First-principles data

formula, system, functional, remark, result
the reaction HCOOH* → HCOO* + H* on Mo(110) precovered with 3.6 PF3 per nm², 1.12 nm² cell, harmonic transition-state theory on optB88-vdW//rev-vdW-DF2, the same calculation in rev-vdW-DF2 missed its lab check on clean surfaces' barriers, "log10 of the forward rate constant in s⁻¹ (200 °C) 6.8; log10 of the forward rate constant in s⁻¹ (300 °C) 7.9; log10 of the forward rate constant in s⁻¹ (400 °C) 8.8; log10 of the backward rate constant in s⁻¹ (300 °C, per site at unit coverages) -2.3"
the reaction chd* → cyclo[CH2CHCHCHCHCH]* + H* on Ru(0001) precovered with 1.3 cod per nm², "1.59 nm² cell, chd: 1,3-cyclohexadiene, cod: 1,5-cyclooctadiene", harmonic transition-state theory on r2SCAN+rVV10//rev-vdW-DF2, "the same calculation in rev-vdW-DF2 missed its lab check on clean surfaces' barriers; an adsorbed state may be short-lived; may be too fast, as any rise to the separated fragments isn't counted", log10 of the forward rate constant in s⁻¹ (200 °C) 13.0; log10 of the forward rate constant in s⁻¹ (300 °C) 13.1; log10 of the forward rate constant in s⁻¹ (400 °C) 13.1
CHCCHCHCHCC(a) → CCCHCHCHCC(a) + H(a) on the Rh(100) facet, -, harmonic transition-state theory on RPBE//rev-vdW-DF2, -, "log10 of the forward rate constant in s⁻¹ (200 °C) 4.1; log10 of the forward rate constant in s⁻¹ (300 °C) 5.7; log10 of the forward rate constant in s⁻¹ (400 °C) 6.8; log10 of the backward rate constant in s⁻¹ (300 °C, per site at unit coverages) 7.3"
H*-assisted removal of one ligand from Ir(acac)2* as Hacac* to leave Ir(acac)* on Ir(211), "Hacac: acetylacetone (enol), acac: acetylacetonate", harmonic transition-state theory on optB88-vdW//rev-vdW-DF2, "the same calculation in rev-vdW-DF2 missed its lab check on barriers; the saddle is only one stage's, and another may be higher; the barrier may be far too high, as the path may not begin at the reactant's lowest pose; DFT didn't follow the whole path", "log10 of the forward rate constant in s⁻¹ (200 °C, per site at unit coverages) -3.6; log10 of the forward rate constant in s⁻¹ (300 °C, per site at unit coverages) -0.6; log10 of the forward rate constant in s⁻¹ (400 °C, per site at unit coverages) 1.4; log10 of the backward rate constant in s⁻¹ (300 °C, per site at unit coverages) 2.2"